Calculated properties

Within r²SCAN, the point defect Hg_i^× in MgCd2Hg2Te5 (space group Cm, #8) (30 atoms per supercell) is found to have a largest shift of a host atom of 0.305 Å.
Within r²SCAN, the point defect v_V^× (site 2 of 2) in V3GaN (space group Cmcm, #63) (30 atoms per supercell) is found to have a largest shift of a host atom of 0.193 Å.
Within r²SCAN, the point defect Au_i^× in SrAuF4 (space group I4/mcm, #140) (24 atoms per supercell) is found to have a largest shift of a host atom of 2.269 Å.
Within GGA-PBEsol, a neutral Li interstitial in Si6C5Ge (space group P-4m2) (48-atom cell) is found to have a largest shift of a host atom of 1.716 Å.
A neutral Ge interstitial in GeSi7 (space group P-4m2) (64-atom cell) was studied in r²SCAN, where its largest shift of a host atom equals 0.138 Å.
The point defect Cs_i^× in CsRbH2 (space group P4/mmm, #123) (32 atoms per supercell) was studied in r²SCAN, where its largest shift of a host atom equals 0.879 Å.
Within r²SCAN, the point defect H_i^× in PdCuTe4 (space group P2/m, #10) (24 atoms per supercell) is found to have a largest shift of a host atom of 0.241 Å.
The point defect He_i^× in TlMnAlF6 (space group P312, #149) (27 atoms per supercell) was studied in HSE, where its largest shift of a host atom equals 0.056 Å.
Within r²SCAN, the point defect Ni_i^× in ZrNiSi (space group Pnma, #62) (24 atoms per supercell) is found to have a largest shift of a host atom of 0.489 Å.
Within rVV10, the point defect S_i^× in Sn4GeSSe9 (space group P1, #1) (30 atoms per supercell) is found to have a largest shift of a host atom of 0.696 Å.
The point defect F_i^× in CsPd2F5 (space group C2/m, #12) (32 atoms per supercell) was studied in r²SCAN, where its largest shift of a host atom equals 0.541 Å.
Within r²SCAN, the point defect Te_i^× in Y8Ge5Te (space group I-4, #82) (28 atoms per supercell) is found to have a largest shift of a host atom of 3.216 Å.
The point defect Br_i^× in Ba4PtPdBr2 (space group P2/m, #10) (32 atoms per supercell) was studied in r²SCAN, where its largest shift of a host atom equals 0.717 Å.
The point defect Cs_i^× in Cs3Ag3P2 (space group R-3m, #166) (32 atoms per supercell) was studied in r²SCAN, where its largest shift of a host atom equals 1.565 Å.
Within r²SCAN, a neutral O interstitial in Pt2BiSb (space group P-6m2) (32-atom cell) is found to have a largest shift of a host atom of 0.512 Å.
Within r²SCAN, the point defect Ge_i^× in Ge2Si3 (space group I-4m2, #119) (50 atoms per supercell) is found to have a largest shift of a host atom of 0.176 Å.